{"compound": "MnBaAs2O8", "space_group": "C2/m, monoclinic", "method": "PBEsol", "remark": "not the ground state", "Voigt–Reuss–Hill shear modulus [GPa]": 41.54, "polycrystalline Young's modulus (Hill) [GPa]": 102.3, "largest local magnetic moment (spin contribution) [μB]": 2.462, "Hill-averaged Poisson ratio": 0.232, "polycrystalline P-wave velocity [km s⁻¹]": 5.025, "polycrystalline transverse sound velocity [km s⁻¹]": 2.970}
{"compound": "Ir3Rh2Cu2", "space_group": "Imm2", "method": "PET-OMAD-S (machine-learned potential)", "Voigt–Reuss–Hill shear modulus [GPa]": 131.1, "polycrystalline Young's modulus (Hill) [GPa]": 340.0, "frequency of the highest optical mode at Γ in the computed cell [cm⁻¹]": 234.4, "Hill-averaged Poisson ratio": 0.296, "polycrystalline P-wave velocity [km s⁻¹]": 5.267, "polycrystalline transverse sound velocity [km s⁻¹]": 2.833}
{"compound": "Co4Fe", "space_group": "P-3m1, trigonal", "method": "EAM (force field)", "Voigt–Reuss–Hill shear modulus [GPa]": 56.28, "polycrystalline Young's modulus (Hill) [GPa]": 152.5, "single-crystal elastic constant C11 [GPa]": 240.2, "single-crystal elastic constant C12 [GPa]": 161.0, "single-crystal elastic constant C13 [GPa]": 108.4, "single-crystal elastic constant C33 [GPa]": 339.9}
{"compound": "Cu2HgIn2S5", "space_group": "Cm", "method": "PBEsol", "Voigt–Reuss–Hill shear modulus [GPa]": 23.82, "polycrystalline Young's modulus (Hill) [GPa]": 64.36, "Hill-averaged Poisson ratio": 0.351, "polycrystalline P-wave velocity [km s⁻¹]": 4.335, "polycrystalline transverse sound velocity [km s⁻¹]": 2.079, "Debye temperature (elastic) [K]": 249.8}
{"compound": "Mg2TeS", "space_group": "Cm, monoclinic", "method": "PET-OMAD-S (machine-learned potential)", "Voigt–Reuss–Hill shear modulus [GPa]": 13.94, "polycrystalline Young's modulus (Hill) [GPa]": 37.69, "energy of mixing ΔE_mix (reference states: MgTe and MgS, both in space group P63mc) [meV atom⁻¹]": 44.74, "Hill-averaged Poisson ratio": 0.352, "polycrystalline P-wave velocity [km s⁻¹]": 4.397, "polycrystalline transverse sound velocity [km s⁻¹]": 2.103}
{"compound": "BaCaCdPAs", "space_group": "Cmc21", "method": "PET-MAD-S 1.6 (machine-learned potential)", "Voigt–Reuss–Hill shear modulus [GPa]": 29.76, "polycrystalline Young's modulus (Hill) [GPa]": 73.04, "Hill-averaged Poisson ratio": 0.227, "polycrystalline P-wave velocity [km s⁻¹]": 4.200, "polycrystalline transverse sound velocity [km s⁻¹]": 2.495, "Debye temperature (elastic) [K]": 272.5}
{"compound": "GaCo2Hf", "space_group": "P63/mmc, hexagonal", "method": "MACE-MPA-0 (machine-learned potential)", "Voigt–Reuss–Hill shear modulus [GPa]": 60.16, "polycrystalline Young's modulus (Hill) [GPa]": 160.9, "single-crystal elastic constant C11 [GPa]": 252.5, "single-crystal elastic constant C12 [GPa]": 125.0, "single-crystal elastic constant C13 [GPa]": 130.9, "single-crystal elastic constant C33 [GPa]": 209.4}
{"compound": "Cu2WTi3", "space_group": "P4/mmm, tetragonal", "method": "PET-MAD-S 1.6 (machine-learned potential)", "Voigt–Reuss–Hill shear modulus [GPa]": 36.92, "polycrystalline Young's modulus (Hill) [GPa]": 101.5, "single-crystal elastic constant C11 [GPa]": 164.7, "single-crystal elastic constant C12 [GPa]": 137.6, "single-crystal elastic constant C13 [GPa]": 117.6, "single-crystal elastic constant C33 [GPa]": 150.1}
{"compound": "CdCu2GeSe3S", "space_group": "Cm, monoclinic", "method": "MACE-MPA-0 (machine-learned potential)", "Voigt–Reuss–Hill shear modulus [GPa]": 20.65, "polycrystalline Young's modulus (Hill) [GPa]": 55.25, "frequency of the highest optical mode at Γ in the computed cell [cm⁻¹]": 297.4, "energy of mixing ΔE_mix (reference states: Cu2CdGeSe4 and Cu2CdGeS4, both in space group I-42m) [meV atom⁻¹]": 2.099, "Hill-averaged Poisson ratio": 0.338, "polycrystalline P-wave velocity [km s⁻¹]": 4.010}
{"compound": "Ga4Co5Mn", "space_group": "P4/mmm, tetragonal", "method": "MACE-MPA-0 (machine-learned potential)", "Voigt–Reuss–Hill shear modulus [GPa]": 86.51, "polycrystalline Young's modulus (Hill) [GPa]": 222.3, "single-crystal elastic constant C11 [GPa]": 237.8, "single-crystal elastic constant C12 [GPa]": 133.0, "single-crystal elastic constant C13 [GPa]": 137.6, "single-crystal elastic constant C33 [GPa]": 261.5}
{"compound": "Pb2AuI7", "space_group": "P-1", "method": "PBEsol", "Voigt–Reuss–Hill shear modulus [GPa]": 7.84, "polycrystalline Young's modulus (Hill) [GPa]": 19.81, "Hill-averaged Poisson ratio": 0.263, "polycrystalline P-wave velocity [km s⁻¹]": 1.925, "polycrystalline transverse sound velocity [km s⁻¹]": 1.092}
{"compound": "Co6Ru3InMg2C3", "space_group": "C2/m, monoclinic", "method": "PET-OMat-S (machine-learned potential)", "Voigt–Reuss–Hill shear modulus [GPa]": 112.8, "polycrystalline Young's modulus (Hill) [GPa]": 282.8, "frequency of the highest optical mode at Γ in the computed cell [cm⁻¹]": 737.6, "energy of mixing ΔE_mix (reference states: MgRuCo2C and InRuCo2C, both in space group P4/mmm) [meV atom⁻¹]": -5.443, "Hill-averaged Poisson ratio": 0.253, "polycrystalline P-wave velocity [km s⁻¹]": 6.531}